PBEsol+SOC gives Rb3MnO4 (rubidium manganese oxide) (space group I-42m) (2 GPa) a net magnetization of 0.25 μ_B/atom.

N12-SX predicts that NiPt3Te4 (space group Fmmm) has a theoretical Eg of 0.00 eV.

DFT (PBEsol) predicts that BaFeTeO6 (space group P312) has a net magnetization of 0.22 μ_B/atom.

r2SCAN meta-GGA predicts that Pb5SnS5Se (space group Pm) (remark: doubtful) has a me* of 0.23 m0.